{"formula": "ThTi2O6", "sg": "C2/m", "xc": "HSE06", "calculated E_g [eV]": 4.61}
{"formula": "LiSiNO", "sg": "Pca21", "xc": "HSE06@PBE", "calculated E_g [eV]": 6.85}
{"formula": "Ge5Si", "sg": "No. 156", "case": "(0001) biaxial strain, ε = +2%", "xc": "RPBE", "calculated E_g [eV]": 0.00}
{"formula": "MgO2Zn", "sg": "No. 12", "case": "constrained to the MgMnO2 lattice", "xc": "r2SCAN+rVV10", "calculated E_g [eV]": 2.90, "experiment": "Mg0.5Zn0.5O (alloy): band gap 4.5 eV (film, metastable solid solution)"}
{"formula": "ScCl3", "sg": "R-3", "case": "+1.5% biaxial strain in the (0001) plane", "xc": "LDA", "calculated E_g [eV]": 3.44}
{"formula": "Cu3PdV3Zn", "sg": "No. 99", "xc": "PBEsol", "calculated E_g [eV]": 0.00}
{"formula": "hcp metallic lithium", "case": "under uniaxial strain of +2% in the [11-20] direction", "xc": "PBEsol", "calculated E_g [eV]": 0.00, "experiment": "unstrained Li (phase not stated): band gap 0 eV (a metal, no gap)"}
{"formula": "Ga2PSb", "sg": "No. 166", "case": "constrained to the In2PSb lattice", "xc": "BLYP", "calculated E_g [eV]": 0.00}
{"formula": "K4PbO4", "sg": "P-1", "case": "at 1 GPa", "xc": "HSE06@PBE", "calculated E_g [eV]": 3.31}
{"formula": "rorisite (CaClF)", "xc": "HSE06@PBE", "calculated E_g [eV]": 7.39}
{"formula": "CaPbPt6O8", "sg": "Pm-3", "xc": "PBE", "calculated E_g [eV]": 0.00}
{"formula": "Pb2ZrTiO6 (PZT 50/50)", "sg": "No. 107", "case": "(001) biaxial strain, ε = -0.75%", "xc": "PBEsol", "calculated E_g [eV]": 2.16}